First-principles data

| formula | space group | case | theory | remark | result |
|---|---|---|---|---|---|
| ordered Zr0.25Hf0.75Si | Pmm2 | - | DFT-LDA | - | formation enthalpy -0.6 eV per atom |
| Fe3Co6InAl2 | Immm | -3.6% biaxial strain in the (001) plane | DFT (PBEsol) | doubtful | E_strain 43.45 meV per atom |
| perovskite rubidium trifluoromanganate | - | +2.4% biaxial strain in the (001) plane | r2SCAN meta-GGA | - | magnetic moment per atom 0.0 μ_B/atom |
| In4SSe2Te | - | isolated sheet | PBE+D3(BJ) | - | CBM effective mass 0.20 mₑ |
| FeNi3ZnAl3 | P4mm | - | SCAN | doubtful: it includes the strain energy of another functional's geometry | formation enthalpy -0.5 eV per atom |
| C8Si5Zr3 | P-4 | +0.5% biaxial strain in the (100) plane | MS2 | - | CBM effective mass 0.51 mₑ |
| CoO6Sr2Ti | P4/mmm | +4.5% uniaxial strain along [001], other dimensions held | DFT (PBEsol) | doubtful: the k-mesh, or the interpolation on it, may be too coarse | highest spin magnetic moment among all atomic sites 1.306 μ_B |
| ordered CdS0.8Se0.2 | Imm2 | - | DFT (PBEsol) | - | harmonic average of the effective mass of holes over crystal directions 0.268 mₑ |
| AlBN2 | P3m1 | at 3 GPa | PBE+D3(BJ) | doubtful | density of states within about 0.4 eV of the Fermi energy 0.253 states/eV per atom |
| Al2LuO6Y | Pm | - | DFT (PBEsol) | - | calculated E_g^dir 3.652 eV |
| CaMnS3 | P6_3mc | on the lattice of SrMnS3 | DFT (PBE) | - | magnetic moment per atom 0.6 μ_B/atom |
| fluorite-type nickel disilicide | - | +2.25% shear strain between [001] and [110] | DFT (PBE) | - | min. optical phonon freq. at Γ (imag. as negative) 287.9 1/cm |